{"formula": "LaAgO2", "sg": "P-6m2", "xc": "RPBE", "Fermi-level density of states [states/eV per atom]": 0.024}
{"formula": "Eu2CoAu8", "sg": "P4/mmm", "xc": "PBE+U", "maximum atom-resolved spin moment [Bohr magnetons]": 6.740}
{"formula": "orthorhombic Ti2TaAl3", "sg": "#47", "case": "+2% biaxial strain in the (100) plane", "xc": "GGA-PBE", "electronic DOS in a window of about ±0.2 eV centered on the Fermi energy [states/eV per atom]": 0.666, "strain energy Es [meV/atom]": 11.39, "average in-plane normal stress (+ tensile, − compressive) [GPa]": 5.025}
{"formula": "Ba2FeNbO6", "sg": "P4/mmm", "xc": "revTPSS", "remark": "not the ground state", "electronic DOS in a window of about ±0.2 eV centered on the Fermi energy [states/eV per atom]": 0.232, "spin polarization near the Fermi level [%]": -42.79, "maximum atom-resolved spin moment [Bohr magnetons]": 3.596}